Simulation summary

With r2SCAN+rVV10, we obtain for the etch step (*Ge)SiF3 + HF(g) + H2O(g) → *GeH + H2O(g) + SiF4(g) (HF breaking the last Si-Ge back bond, with H2O as the proton's relay; once the site has reacted with 2 HF) on Si0.5Ge0.5(100)-(2×1), with one H on each dimer atom (at a site where one Si atom starts bonded to F at 1.58, F at 1.59, F at 1.59, Ge at 2.37 Å, 1.22 nm² cell) (remark: one random arrangement of the alloy) a r(Si-F) at the TS, bond formed of 1.66 Å, a r(O-H) at the TS, bond formed of 1.01 Å, a r(Ge-H) at the TS, bond formed of 3.83 Å, a F-H separation at the saddle point (bond broken in the reaction) of 1.50 Å, an O-H separation at the saddle point (bond broken in the reaction) of 1.00 Å and a Si-Ge separation at the saddle point (bond broken in the reaction) of 2.68 Å.
Calculations on the etch step (*Si)(*SiH)2Si• + XeF2(g) → (*Si)(*SiH)2SiF + XeF(g) (the dangling bond taking F from XeF2) on Si(110), with one H on each top Si atom (1.25 nm² cell) with r2SCAN+rVV10 yield a Si-F distance at the transition state (a bond that the reaction forms) of 2.67 Å and a scissile F–Xe bond length in the transition structure of 2.09 Å.